First-principles data

rev-vdW-DF2 predicts that a two-dimensional crystal of trigonal Zr₃SSe₅ in P31m, trigonal (2-layer) has an EA of 5.4 eV.

HSE06 gives hexagonal ZnFrAs(112̄0) in P6̄m2, hexagonal (thickness t = 6.4 Å) an EA of 2.2 eV.

LDA predicts that monoclinic AlGa₃N₂As₂(010) in Cm, monoclinic (thickness t = 8.9 Å) has an EA of 4.5 eV.

HISS gives the (100) surface of InAl2NP2 in I-4m2 (9.4 Å film) an EA of 3.9 eV.

LAK predicts that orthorhombic Pd₃Tl₂Se₄(110) in Fmmm, orthorhombic (thickness t = 10.8 Å) has an EA of 4.7 eV.

vdW-DF2 gives trigonal InMnCsCl₆(112̄0) in P312, trigonal (thickness t = 13.1 Å) an EA of 4.7 eV.

HISS gives the (11-20) surface of RaCa2As2 in P-3m1 (4.9 Å film) an EA of 2.1 eV.

HSE06 predicts that orthorhombic cobalt phosphosulphide(100) in Pca2₁, orthorhombic (thickness t = 10.7 Å) has an EA of 4.6 eV.